Computed values

compound & symmetry & case & method & remark & result \\
\hline
Ge3Pd4Pt2 & Amm2 & - & PET-OMat-S (machine-learned potential) & doubtful: the cell and its end members may not have kept one structure & E_mix (ref. Pt2Ge and Pd2Ge, both P-62m) -33.68 meV atom⁻¹ \\
AgCuS4Sb & Imma & neutral Va_{Ag} defect, 28-atom simulation cell, with respect to the elemental phases & MACE-MPA-0 (machine-learned potential) & - & formation enthalpy 0.7 eV \\
P4V & C2/c & - & PET-MAD-S 1.6 (machine-learned potential) & - & atomic volume 16 Å³ per atom \\
CdF4Ni & Cmmm & (100) surface, 10.4 Å thick film & LDA+U & - & VBM depth below vacuum 8.2 eV \\
Hf2Fe3Sn & P63/mmc & neutral Sn vacancy, 36-atom cell & r2SCAN & - & average displacement of first-nearest-neighbor atoms away from the defect site -0.147 Å; maximum host-atom displacement 0.151 Å \\
GaSi3Ti2 & Amm2 & (010) surface, 5.3 Å thick film & r2SCAN & - & electron work function 4.4 eV \\
GaIn2Te3 & I4/mmm & - & LDA & doubtful: it includes the strain energy of another functional's geometry & E_form -0.3 eV/atom \\
Au2Sn2Sr & P2_1/m & (010) surface, 4.6 Å thick film & r2SCAN+SOC & doubtful: it includes the strain energy of another functional's geometry & E_surf 0.6 J m⁻² \\
CaGeIr2Ti & I-4m2 & (100) surface, 8.1 Å thick film & r2SCAN & - & near-Fermi-level density of states (DOS, window half-width ≈ 0.2 eV) 0.641 states/eV per atom \\
InLa2Pd6 & P-3m1 & (10-11) surface, 11.6 Å thick film & HSE06 & - & near-Fermi-level density of states (DOS, window half-width ≈ 0.2 eV) 0.259 states/eV per atom \\
FeNi2GeO6 & R3 & neutral Ge vacancy, 40-atom cell, from the pure elements & MS1 & doubtful: it includes the strain energy of another functional's geometry & formation enthalpy 5.6 eV \\
InGa3TeSe3 & P3m1 & - & DSH & - & calculated widest band gap in the vicinity of the Fermi level 1.580 eV; calculated occupied-unoccupied gap 1.580 eV \\